| crystal | system | functional | remark | result |
|---|---|---|---|---|
| pristine am-HfO2 surface | O atom (in OH; bonded to H, and to Hf of the surface; accepting an H bond from O) of reacted H2O (split into OH (on Hf) and H (on O)), areal coverage of 0.84 per square nanometer | r2SCAN ΔSCF on r2SCAN+rVV10 geometries | its lab check passed, but had no case like this; one small patch, and a learned potential made the glass; other products may be lower | EB(O 1s) (adsorbate-free surface E_vac = 0, calibrated to one experimental line) 536.76 eV; XPS chemical shift of O 1s from the substrate component 1.16 eV; O 1s XPS shift due to initial-state effects, measured from the substrate's own peak -0.01 eV; final-state term of ΔEB(O 1s) relative to the substrate peak 1.17 eV |
| amorphous ternary oxide containing indium and gallium in a mole ratio of 3 to 1 | O atom (bonded to 3 In and 1 Ga at 1.97 to 2.29 Å), undefected host, quenched structure no. 7 | HSE06 on r2SCAN geometries | such values missed their lab check; a learned potential made the glass | ¹⁷O quadrupole coupling C_Q (eQV_zz/h) 2.83 MHz |
| bare rutile SnO2(110) | ordered monolayer of C6H6O (R-OH → RO* + H*, R = phenyl, H* on a surface anion), 3.11 molecules per nm², 2 per cell | rev-vdW-DF2 | not checked against measurements; sensitive to the slab's thickness | ΔE_rxn per molecule (vs uncoated surface + gas, negative if favourable) -2.00 eV; area-normalized reaction energy with respect to the uncoated substrate and the vapor (negative values favorable) -6.2 eV/nm² |
| a-InGaZnO (In:Ga:Zn = 2:3:1) | Ga atom (bonded to 4 O; 3.59 Å from the defect) at an O vacancy holding one H (charge +1; as H on metal; the missing O was bonded to 2 In, 1 Ga and 1 Zn; nearest metals Ga at 2.1 Å, In at 2.2 Å, Zn at 2.3 Å, In at 2.9 Å and Ga at 3.5 Å) | r2SCAN meta-GGA | not checked against measurements; a learned potential made the glass; without the cell's charged background, about 0.2 eV higher per unit of positive charge; with the core hole its sign may differ | initial-state chemical shift of the Ga 1s binding energy from its mean in the defect-free film -0.21 eV; initial-state Ga 1s core-level shift (CLS) from the same atom's binding energy in the pristine structure -0.01 eV |